With HSE06 with spin-orbit coupling, we obtain for rhombohedral As1 Ba1 Bi1 F5 Pb1 Tl1 (R3m) a Rashba contribution to the spin texture at the valence band edge (HSE06) of 100 %.